Formula & Case & Theory & Remark & Result \\
\hline
gas-phase dissociative ionization e⁻ + La(OH)(OiPr)2 → La(OiPr)2⁺ + OH + 2 e⁻ & - & ωB97M-V//ωB97X-D3(BJ) & not checked against measurements & E$_{th}$ (thermochemical, 0 K) 9.83 eV \\
an interstitial O2 molecule in amorphous Ga-Zn oxide (Ga:Zn = 1:2) & - & HISS & a learned potential made the glass; not checked against measurements; it may sooner change its charge at most sites; a lower hop is often missed; one hop doesn't show how mobile it is; the sites that gave a value needn't be typical & spread (1σ) over sites adjacent to voids in the lowest barrier for an elementary O$_2$ diffusion step at charge 0 0.80 eV \\
a-InGaZnO$_4$ model prepared by cooling at 3 K/ps & Zn atom (bonded to 5 O; 3.99 Å from the defect) at an O vacancy (charge +2; the missing O was bonded to 2 Ga and 2 Zn; nearest metals Ga at 2.1 Å, Zn at 2.2 Å, Zn at 2.3 Å, Ga at 2.4 Å and In at 3.4 Å) & LAK on r2SCAN geometries & such values missed their lab check; a learned potential made the glass & ⁶⁷Zn quadrupolar coupling constant C_Q -22.1 MHz \\
V_Al near the interface of coherently strained Al$_{0.5}$Ga$_{0.5}$N on GaN(0001) & 1.0 Å into the Al0.5Ga0.5N from interface 2, the N face, (000-1), of GaN against Al0.5Ga0.5N, at a site bonded to 4 N & HSE & one site in one model; one charge is only metastable; the defect moves or rebonds away from this site; not converged with the cell's size; this method missed its lab check & vertical trap level above E$_V$ of GaN, charge state +4 → +3 0.71 eV; reorganisation energy released in charge state +3 after vertical charge transition from +4 0.73 eV; vertical trap level above E$_V$ of GaN, charge state +3 → +4 -0.60 eV; reorganisation energy released in charge state +4 after vertical charge transition from +3 0.58 eV; total mass-weighted displacement, +4/+3 1.9 amu^½ Å \\
the reaction WOF4(g) + 2 Al(CH3)3(g) → W(s) + 2 Al(CH3)F2(g) + CO(g) + 3 CH4(g) & - & RPBE//rev-vdW-DF2 & this method missed its lab check, putting depositions too far uphill & E$_{elec}$(products) − E$_{elec}$(reactants) -3.17 eV; reaction free energy ΔG(T = 200 °C, p$_i$ = 1 bar for each gas) -4.84 eV; reaction free energy ΔG(T = 300 °C, p$_i$ = 1 bar for each gas) -5.18 eV; reaction free energy ΔG(T = 400 °C, p$_i$ = 1 bar for each gas) -5.51 eV \\
sapphire (Al$_2$O$_3$) & vacancy-gallium pair (V$_\text{Al}$–Ga$_\text{Al}$), charge 0, spin 3/2, about C1 symmetry, nucleus: O with 3 Al at 1.85 to 2.06 Å and 1 Ga at 2.05 Å, 2.34 Å from the atom with the most spin & HSE & a state with opposed spins is lower; the ground state is unsure & ¹⁷O hyperfine coupling (A$_{xx}$ + A$_{yy}$ + A$_{zz}$)/3 -10.6 MHz; anisotropic ¹⁷O hyperfine coupling constant b (A∥ = a + 2b) -8.06 MHz; ¹⁷O quadrupole coupling constant 3.41 MHz; η$_{EFG}$ 0.62; spin-up minus spin-down electron count in the atom's Voronoi cell 0.139 electrons; net s-electron spin within the atom's projector augmented-wave sphere 0.005 electrons \\
hydroxylated rutile SnO$_2$(110) with 4.7 on-top OH and 4.7 bridging OH per square nanometre & reaction O-H* + AlMe3 → O-AlMe2* + CH4 (first ligand exchange), 1.29 nm² cell & r2SCAN+rVV10 & other bonds change too; sensitive to the slab's thickness & d(H–C) at the TS (bond formed) 1.50 angstrom; d(Al–O) at the TS (bond formed) 1.84 angstrom; TS bond length of the O–H bond that is cleaved 1.17 angstrom; TS bond length of the Al–C bond that is cleaved 2.12 angstrom; lower bound on the TS imaginary frequency 756 cm^-1 \\
single Zn atom adsorbed on the pristine β-Si$_3$N$_4$(0001) surface & - & r2SCAN+rVV10 & the surface is metastable, as it has a lower form & shortest adatom–N bond length at the saddle point of the hop with the lowest activation energy 2.12 angstrom; elevation above the unadsorbed surface's outermost atom at the activated state of the easiest hop 0.65 angstrom; net atomic charge from Bader analysis at the saddle of the easiest hop 0.74 e; adatom spin moment magnitude (Hirshfeld) at the lowest-barrier hopping saddle point 0.52 Bohr magnetons \\
Si(111) capped by a monolayer of Cl, one on each topmost Si & etch step (*Si)2SiCl2 + H(g) → (*Si)SiHCl2 + *Si• (H• breaking the Si-Si back bond; once the site has reacted with 1 Cl2), 1.15 nm² cell & rev-vdW-DF2//r2SCAN+rVV10 & not checked against measurements; an adsorbed atom starts beneath the surface; includes the strain of a crowded layer & E$_{ads}$ before reaction (negative = bound) -0.07 eV \\
reaction Al(acac)(CH3)2* → Al(acac)(CH3)* + CH3* on Al/Cu-terminated η2-CuAl(001) (axes b < c < a) & acac: acetylacetonate & harmonic transition-state theory on RPBE//rev-vdW-DF2 & - & log10 of the rate constant of the forward reaction in s⁻¹ at 200 °C 8.3; log10 of the rate constant of the forward reaction in s⁻¹ at 300 °C 9.0; log10 of the rate constant of the forward reaction in s⁻¹ at 400 °C 9.5; log10 of the backward rate constant in site⁻¹ s⁻¹ at 300 °C and unit coverages 2.3; log10 of the fraction of gas-phase collisions with the surface that lead to reaction at 300 °C -8.8 \\
reaction of the SiGe model cluster Ge(SiH$_3$)$_2$(OH)-SiH$_3$ with HF$_2$⁻ and NH$_4$⁺ in water that breaks the Ge–Si bond & 3 further explicit waters, etchant at 1 mol/L, its parts already together, direct path with no adduct & ωB97M-V/SMD//B3LYP-D4 & this method missed its lab check; no saddle was found, so a constrained structure stands in for it & first transition-state electronic energy relative to the reactant asymptote (Ge–F formation, Ge–Si scission) 103.2 kJ mol⁻¹ \\
amorphous In-Ga-Zn-O (In:Ga:Zn = 2:1:3) & In atom (bonded to 4 O at 2.01 to 2.14 Å), defect-free, quenched sample 6 & r2SCAN with semicore states & such values missed their lab check, which had only other elements; a learned potential made the glass & ¹¹⁵In quadrupolar coupling constant C_Q 380 MHz \\
bixbyite In$_2$O$_3$ & bromine replacing oxygen (Br$_\text{O}$), net spin 1 μB at charge +2 and 0 μB at charge +1 & HISS & such values missed their lab check & reorganisation energy λ for q = +2, starting at the q = +1 equilibrium geometry 1.17 eV; dimensionless Huang–Rhys coupling constant S for the defect relaxing in charge state +2 from its charge +1 geometry 54; 1D effective phonon energy ħΩ, charge +2, +2/+1 CCD 19 meV; reorganisation energy λ for q = +1, starting at the q = +2 equilibrium geometry 1.45 eV; dimensionless Huang–Rhys coupling constant S for the defect relaxing in charge state +1 from its charge +2 geometry 59; 1D effective phonon energy ħΩ, charge +1, +2/+1 CCD 22 meV \\
amorphous In-Ga-Zn-O (In:Ga:Zn = 1:4:1) & O atom (bonded to 1 In and 3 Zn at 1.95 to 2.12 Å), defect-free, quenched sample 4 & r2SCAN with semicore states & such values missed their lab check; a learned potential made the glass & nuclear quadrupole coupling constant C_Q of ¹⁷O 2.11 MHz \\
aqueous cleavage of the Si-Si bond of Si(OH)-Si across the dimer of a nine-atom cage cut from Si(100) and capped with H (a cluster model of silicon) by F⁻ & 3 further explicit waters, etchant at 1 mol/L, associative path & B3LYP-D4/C-PCM & this method missed its lab check & increase in Gibbs energy at 25 °C across the pair of points setting the barrier in ωB97M-V 37.5 kJ mol⁻¹ \\
gas-phase ligand exchange between Sc(C$_2$H$_5$)Cl$_2$ and Zn(C$_2$H$_5$)$_2$ to form Sc(C$_2$H$_5$)$_2$Cl and Zn(C$_2$H$_5$)Cl & - & collision-limit rate theory on ωB97M-V//ωB97X-D3(BJ) & not checked against measurements; no saddle was found, and the real rate may be far lower & log₁₀ of the upper-bound fraction of reactive collisions at 100 °C (infinite-pressure limit) -8.8; log₁₀ of the upper-bound fraction of reactive collisions at 200 °C (infinite-pressure limit) -7.0; log₁₀ of the upper-bound fraction of reactive collisions at 300 °C (infinite-pressure limit) -5.8; log₁₀ of the upper-bound fraction of reactive collisions at 400 °C (infinite-pressure limit) -5.0 \\